{"compound": "Nb2VNi", "space_group": "Ama2", "system": "+0.8% uniaxial strain along [010]", "method": "PET-MAD-S 1.6 (machine-learned potential)", "volume [Å³/atom]": 15.1}